| Crystal | System | Theory | Remark | Result |
|---|---|---|---|---|
| bare monoclinic HfO2(-111) | C atom (bonded to 3 H and C) of intact adsorbed BuSH, coverage 0.76 per nm² | r2SCAN+rVV10 | - | bond distance R(C–H) 1.09 Å; C–C bond length 1.52 Å; vertical distance above the highest heavy atom of the adsorbate-free surface 3.1 Å |
| Ru(0001) fully covered with fcc-site H | C atom (bonded to 2 H, N and C) of intact adsorbed (3-aminopropyl)triethoxysilane, θ = 0.63 nm⁻² | r2SCAN+rVV10 | at best metastable, as a reacted form is lower | bond distance R(C–H) 1.09 Å; bond distance R(C–N) 1.48 Å; C–C bond length 1.52 Å; vertical distance above the highest heavy atom of the adsorbate-free surface 3.3 Å |